* surface reaction Al(CH3)2(ads) + RuCl4(ads) → Al(CH3)2Cl(ads) + RuCl3(ads) on Al/Ru-terminated RuAl(110): optB88-vdW//rev-vdW-DF2 (remark: this method puts whole depositions too far uphill) reaction energy relative to isolated adsorbed species, without coadsorbate interactions 0.40 eV
* diamond cubic elemental silicon in Fd-3m, substitutional Br atom, charge +2, 1 unpaired electron, no free-carrier scattering, 1e20 defects/cm³: r²SCAN + T-matrix and Boltzmann transport (remark: this method missed its lab check on dopants that give free carriers; leaves out scattering by the defect's spin or reorientation; rough, as an atom is too loosely held to be harmonic) κL at 200 K 73.7 W/(m K), κL at 400 K 45.6 W/(m K), κL at 600 K 33.9 W/(m K)
* reaction Cu(iPr-amd)* → Cu(CH3CH(CH2)NC(CH3)NCH(CH3)CH3)* + H* on Al-terminated θ-CuAl2(001) precovered with 16.4 H per nm², 1.83 nm² cell, iPr-amd: N,N'-diisopropylacetamidinate: r²SCAN+rVV10//rev-vdW-DF2 (remark: the same calculation in rev-vdW-DF2 missed its lab check on clean surfaces' barriers; the surface itself rearranges; the layer rearranges into a higher form than its reference, and a lower one may exist; may include a further rebuilding of the surface) energy barrier for the surface reaction from the adsorbed initial state 1.92 eV, difference in gas-referenced transition-state energy between the covered and clean surfaces (covered − clean) 0.65 eV
* amorphous Ga-Zn-O with Ga:Zn = 1:2, Zn atom (bonded to 4 O; 3.69 Å from the defect) at interstitial H (charge -1; as H on metal; nearest metals Ga at 1.5 Å, Ga at 2.6 Å, Zn at 2.9 Å, Zn at 3.0 Å and Ga at 3.1 Å): LAK on r²SCAN geometries (remark: such values missed their lab check; a learned potential made the glass; usually not the lowest form at this charge; includes a lasting rearrangement of the glass; the sign means little, as η is near 1) ⁶⁷Zn NQCC (C_Q) -16.9 MHz